Ti6CN [P-31c] | r2SCAN (remark: without LO-TO splitting) | highest optical phonon frequency at Γ 606 cm^-1